Calculated properties

Formula	Space group	Case	Theory	Volume per atom [Å^3/atom]
Sn4VS4Se6	P3m1	-	rev-vdW-DF2	23.8
Mg2MoN3	C2/c	-	PBEsol	11.7
YMg3Te4	Cmmm	+1% isotropic strain within the (001) plane	PET-MAD-S 1.6 (machine-learned potential)	28.1
AlRu5Mo4	P4/mmm	-	r2SCAN	14.4